Simulation summary

## (010)-oriented monoclinic Ca2FePtO6 surface [P2_1/c], 2 O termination above Ca
r2SCAN results
azimuthally averaged tensile surface stress: 0.1 N/m